First-principles data

Q: What does r²SCAN give for the (100) surface of NbNi2Al5 (space group I4/mmm) (5.9 Å film)?
A: The workfunction is 4.5 eV.

Task: estimate the r²SCAN+rVV10 result for an atomically thin sheet of F1 Mn1 Se1 (space group P3m1, #156) (3L) (remark: doubtful).
Answer: workfunction 5.6 eV

Q: What does r²SCAN give for the (100) surface of KMnSb (space group P4/nmm) (11.4 Å film) (remark: not the ground state)?
A: The workfunction is 2.8 eV.

Task: estimate the HSE06 result for the (10-10) surface of Cs2BiF6 (space group P-3m1) (22.4 Å film).
Answer: workfunction 5.3 eV

Task: estimate the r²SCAN result for the (100) surface of Ag1 Ba1 Ge2 Mg1 (space group I-4m2, #119) (film 9.0 angstroms in thickness).
Answer: workfunction 3.3 eV

Task: estimate the r²SCAN result for the (11-20) surface of P2 Pt2 Sr1 Y1 (space group P-3m1, #164) (film 4.1 angstroms in thickness).
Answer: workfunction 3.7 eV

Task: estimate the r²SCAN+SOC result for the (101) surface of ordered Ti2Ge0.5Si0.5 (space group P4/mcc, #124) (film 9.6 angstroms in thickness).
Answer: workfunction 3.6 eV

Q: What does PBEsol give for the (001) surface of Ni4 S1 (space group P-421c, #114) (film 10.0 angstroms in thickness)?
A: The workfunction is 4.6 eV.

Q: What does LDA give for the (100) surface of D022 VPt3 (film 5.8 angstroms in thickness)?
A: The workfunction is 5.3 eV.

Task: estimate the PBEsol result for the (010) surface of Cs2 Ni1 Po2 (space group Immm, #71) (film 4.2 angstroms in thickness).
Answer: workfunction 3.3 eV

Q: What does TASK give for a (101) film of BaSr2In3 (about 8 Å thick ({310} on the underlying cubic axes), with Tl for the outermost In) (remark: doubtful)?
A: The workfunction is 2.4 eV.

Q: What does HSE06 give for the (100) surface of Cu2 Pd5 Ti1 (space group I4/mmm, #139) (film 5.9 angstroms in thickness)?
A: The workfunction is 4.6 eV.

Q: What does vdW-DF-C09 give for a film, in (001) orientation, of Lu1 Sn2 (thickness ≈ 8 Å)?
A: The workfunction is 3.8 eV.

Task: estimate the PBEsol result for the (11-20) surface of Ca1 S2 Y1 (space group P63/mmc, #194) (film 9.7 angstroms in thickness).
Answer: workfunction 2.5 eV

Task: estimate the rVV10 result for the (0001) surface of Mo2 Ti3 (space group R-3m, #166) (film 18.3 angstroms in thickness).
Answer: workfunction 3.9 eV

Task: estimate the rev-vdW-DF2 result for the (001) surface of VMo2 (space group I4/mmm) (18.4 Å film).
Answer: workfunction 4.3 eV

Q: What does r²SCAN give for the (100) surface of La5 P1 Se4 (space group I4/mmm, #139) (film 8.5 angstroms in thickness)?
A: The workfunction is 2.4 eV.

Task: estimate the HSE06 result for the (100) surface of Ti2Ru (space group I4/mmm) (7.6 Å film).
Answer: workfunction 3.4 eV

Task: estimate the HISS result for an atomically thin sheet of Hf1 S2 Se2 Ta1 (space group C2/m, #12) (4L) (remark: doubtful).
Answer: workfunction 5.1 eV

Q: What does LDA give for the (100) surface of Au1 Co2 Zr2 (space group P4/mbm, #127) (film 3.4 angstroms in thickness)?
A: The workfunction is 3.5 eV.

Q: What does PBEsol give for a film, in (11-20) orientation, of As1 Ba1 Pd1 (t ≈ 9 Å, outermost Pd atoms replaced with Pt)?
A: The workfunction is 3.4 eV.

Q: What does r²SCAN give for the (001) surface of Bi1 Pt1 S1 (space group P213, #198) (film 9.4 angstroms in thickness)?
A: The workfunction is 4.6 eV.

Q: What does PBEsol give for the (10-10) surface of S1 Sc2 (space group P63/mmc, #194) (film 5.9 angstroms in thickness)?
A: The workfunction is 3.5 eV.

Task: estimate the r²SCAN result for a film, in (100) orientation, of Al2 Sr1 Zn2 (thickness ≈ 8 Å, indices referred to the ordered cell, Ga substituted for the outermost Al).
Answer: workfunction 3.6 eV

Task: estimate the HSE06 result for the (110) surface of Mg3 Pd2 Pt1 (space group P4/mmm, #123) (film 12.7 angstroms in thickness).
Answer: workfunction 4.0 eV

Task: estimate the PBEsol result for the (100) surface of Al1 Fe3 (space group I4/mmm, #139) (film 8.0 angstroms in thickness).
Answer: workfunction 4.8 eV

Q: What does r²SCAN+D3(BJ)-ATM give for the (001) surface of Sr1 Zn1 (space group Pnma, #62) (film 12.4 angstroms in thickness)?
A: The workfunction is 2.7 eV.

Q: What does PBEsol give for the (001) surface of Ag2 In1 (space group Cmcm, #63) (film 4.8 angstroms in thickness)?
A: The workfunction is 4.4 eV.

Task: estimate the PBEsol result for the (100) surface of Al1 Au1 La1 (space group Imm2, #44) (film 4.6 angstroms in thickness).
Answer: workfunction 3.4 eV

Q: What does PBEsol give for the (0001) surface of Al1 Si1 Ta1 (space group P3212, #153) (film 13.5 angstroms in thickness)?
A: The workfunction is 4.0 eV.

Task: estimate the PBEsol result for the (110) surface of Co4 Ga5 Mn1 (space group P4/mmm, #123) (film 5.9 angstroms in thickness).
Answer: workfunction 4.8 eV

Task: estimate the r²SCAN result for the (11-20) surface of Al2 Ca1 Pd4 Y1 (space group P-6m2, #187) (film 6.5 angstroms in thickness).
Answer: workfunction 3.7 eV